Task: estimate the r²SCAN on r²SCAN+rVV10 geometries result for a Zr atom (bonded to 4 O, and to O of the surface) of intact adsorbed Zr(OiPr)4 on (101) surface of α-cristobalite SiO2 with a single-silanol density of 4.9 nm⁻² (surface coverage 0.61 nm⁻²) (remark: at best metastable, as a reacted form is lower).
Answer: Bader charge of Zr (ground state) 2.60 e, Bader charge of Zr (with the core hole, counting its charge) 2.63 e and adsorbate's gain of Bader electrons with the core hole (which overstates the charge transfer) 0.10

Task: estimate the r²SCAN-D4//ωB97X-D3(BJ) result for the gas-phase protolysis Si(CH3)4 + CH3OH → Si(CH3)3(OCH3) + CH4.
Answer: reaction enthalpy at 298 K -111.4 kJ/mol

Task: estimate the HSE06 result for Si on C's site next to interstitial H in 4H-SiC in P63mc (in its lowest form at each charge) (remark: not checked against measurements).
Answer: lowest principal value of the elastic dipole (positive if it expands the crystal) (charge -1, Fermi level at the valence band top) 23.7 eV, middle principal value of the elastic dipole (positive if it expands the crystal) (charge -1, Fermi level at the valence band top) 24.2 eV and highest principal value of the elastic dipole (positive if it expands the crystal) (charge -1, Fermi level at the valence band top) 31.0 eV

Q: What does r2SCAN give for an O atom (bonded to 3 In and 1 Ga; 3.32 Å from the defect) at interstitial H (charge -1; as H on metal; nearest metals Ga at 1.8 Å, In at 1.9 Å, Ga at 2.5 Å, Ga at 2.9 Å and Ga at 3.1 Å) in amorphous ternary oxide containing indium and gallium in a mole ratio of 2 to 1 (remark: not checked against measurements; a learned potential made the glass; usually not the lowest form at this charge; without the cell's charged background, about 0.2 eV higher per unit of positive charge; with the core hole its sign may differ)?
A: The initial-state O 1s binding-energy shift (relative to its element's mean in the defect-free film) is 0.33 eV and the initial-state O 1s binding-energy shift (relative to the same atom without the defect) is 0.03 eV.

Task: estimate the r²SCAN on HSE06 geometries result for the (H_{i}–F_{O}) defect complex in HfO2 (hafnia) in Pca2_1, No. 29 (charge -1, spin 1/2, on the O site with 3 Hf at a mean 2.10 Å, about C1 symmetry, nucleus: F with 1 H at 2.09 Å and 4 Hf at 2.09 to 2.67 Å, part of the defect, 2.54 Å from the atom with the most spin) (remark: this charge is never the stable one; the electron may be partly the host's own).
Answer: net spin on the atom (in its Voronoi cell) 0.037 electrons

Q: What does PBEsol on HSE06 geometries give for the (Li_{Ga}–Fe_{Ga}) defect complex in GaN (gallium nitride) (charge -1, spin 3, about Cs symmetry, nucleus: Fe with 4 N at 1.88 to 2.00 Å, part of the defect and with the most spin) (remark: a state with opposed spins is lower; not HSE06's ground state; not a gapped ground state in this method)?
A: The net spin on the atom (in its Voronoi cell) is 3.805 electrons.

Task: estimate the HSE06-D3(BJ)//r²SCAN+rVV10 result for the reaction Si* + F* + H2O(g) → Si(OH)* + HF(g) at a top Si atom (originally bonded to 3 N and 1 F) on β-Si3N4(0001) with 6.0 F and 6.0 NH per nm² (1.50 nm² cell) (remark: not checked against measurements).
Answer: reaction energy of the ligand's uptake 0.37 eV

Task: estimate the PBEsol on r²SCAN+rVV10 geometries result for (001)-oriented polar orthorhombic Hf0.5Zr0.5O2 (space group Pca2_1) between short-circuited (110)-oriented silver electrodes (8-cation-plane slab with ordered cations, fcc Ag epitaxially strained to the slab, atomically abrupt contacts, no domain walls, zero of polarization at cubic fluorite) (remark: the same calculation in HSE06 missed its lab check; the electrode is strained by up to 6.8%; an electrode reconstructed).
Answer: electron barrier (interface that the polarization points away from) 2.47 eV, electron barrier (interface that the polarization points toward) 1.98 eV, hole barrier (interface that the polarization points away from) 1.60 eV and hole barrier (interface that the polarization points toward) 2.09 eV

Q: What does HSE06 ΔSCF on r²SCAN+rVV10 geometries give for a Mo atom (bonded to 2 O and 2 Cl) of intact adsorbed MoO2Cl2 on clean Si(100)-p(2×2) with buckled dimers (surface coverage 0.85 nm⁻²) (remark: its lab check passed, but had no case like this; its calibration, in a metal, may not carry over; at best metastable, as a reacted form is lower; less sure, as electrons probably drifted into a level that the hole pulls down; about the mean of a spin-split line; less sure for a transition metal in a compound)?
A: The core-level Mo 3d5/2 binding energy (from the vacuum level of the adsorbate-free surface, calibrated to one measured line) is 235.00 eV.

Task: estimate the PBEsol ΔSCF on r²SCAN+rVV10 geometries result for a C atom (bonded to 3 H and C) of intact adsorbed BuSH on clean anatase TiO2(101) (surface coverage 0.86 nm⁻²) (remark: its lab check passed, but had no case like this).
Answer: core-level C 1s binding energy (from the vacuum level of the adsorbate-free surface, calibrated to one measured line) 290.06 eV

Q: What does LAK ΔSCF on r²SCAN geometries give for an In atom (with a share of the trapped electrons; neighbours O at 2.03, 2.13 and 2.16 Å; nearest metal Ga at 2.59 Å; 4.21 Å from the defect) at interstitial H (charge -1; as a hydroxyl; nearest metals Ga at 2.5 Å, Zn at 2.5 Å, Ga at 2.5 Å, Ga at 2.5 Å and Ga at 2.7 Å) in amorphous In-Ga-Zn oxide (In:Ga:Zn = 1:4:1) (remark: not checked against measurements; a learned potential made the glass; metals trap two of the electrons, and in HSE06 such forms are almost never as stable as charge +1; includes a lasting rearrangement of the glass; without the cell's charged background, about 0.2 eV higher per unit of positive charge)?
A: The core-level In 3d binding-energy shift (relative to its element's mean in the defect-free film) is -0.23 eV.

Q: What does PBEsol give for the band of the antisymmetric Si-C stretch of CH3 bonded to Si (mixed with the rock of CH3 bonded to Si; 2 modes per cell) at the reacting site after the step SiHMe3 → SiMe3* + H* on bare iridium (111) substrate (in-plane cell area of 1.0 nm²) (remark: not checked against measurements; the product may have lower forms)?
A: The infrared intensity (per cell, field normal to the surface) is 0.0 km/mol.

Q: What does RPBE on r²SCAN geometries give for Pt migration by the vacancy mechanism in ZrSi2 in Cmcm (on Si's site, paired with a vacancy of Si, axes c < a < b) (remark: not checked against measurements; activation energies built on it missed their lab check)?
A: The migration barrier (along [001]) is 1.64 eV, the upper bound on the migration barrier (within the (010) plane) is 1.67 eV, the upper bound on the migration barrier (in all three dimensions) is 2.13 eV and the top of the highest hop in which the guest moves (above the lowest guest-vacancy pair) is 1.47 eV.

Q: What does ωB97M-V/SMD//B3LYP-D4 give for oxidation of the Si-H bond of Si(SiH3)2(OH)-H by H2O2 in NH3-containing aqueous solution, Si(SiH3)2(OH)-H modelling Si (microsolvated by 3 additional waters, 1 M etchant with its components preassociated, oxidation via a stepwise route) (remark: this method missed its lab check)?
A: The gas-phase electronic part of the Gibbs energy barrier at 25 °C is 86.9 kJ/mol, the continuum solvation part of the Gibbs energy barrier at 25 °C is -48.2 kJ/mol, the zero-point part of the Gibbs energy barrier at 25 °C is 5.0 kJ/mol, the thermal enthalpy part of the Gibbs energy barrier at 25 °C is -1.2 kJ/mol and the entropic (-TΔS) part of the Gibbs energy barrier at 25 °C is 57.4 kJ/mol.

Q: What does r2SCAN give for an In atom (neighbours O at 2.11, 2.13, 2.15, 2.15 and 2.19 Å; H at 1.95 Å; nearest metal In at 2.98 Å; 1.95 Å from the defect) at an O vacancy holding two H (charge +2; as one H on metal and a hydroxyl; the missing O was bonded to 4 In; nearest metals In at 2.1 Å, In at 2.3 Å, In at 2.5 Å, In at 2.6 Å and Ga at 3.3 Å) in amorphous multicomponent oxide with In, Ga and Zn cations in a mole ratio of 4:1:1 (remark: not checked against measurements; a learned potential made the glass; without the cell's charged background, about 0.2 eV higher per unit of positive charge; with the core hole its sign may differ)?
A: The initial-state In 1s binding-energy shift (relative to its element's mean in the defect-free film) is 0.24 eV and the initial-state In 1s binding-energy shift (relative to the same atom without the defect) is 0.38 eV.

Q: What does rev-vdW-DF2 with HSE06 band edges give for a Ta_{Zn} center in zinc-blende ZnS in F-43m, No. 216 (μi = μi(pure element) for every species) (remark: not checked against measurements)?
A: The formation energy with Fermi level in mid gap is 2.40 eV and the most stable charge with Fermi level in mid gap is 1 e.